## HfTe2 (P-3m1), sheet, 3 layers
LDA results
electron work function: 5.05 eV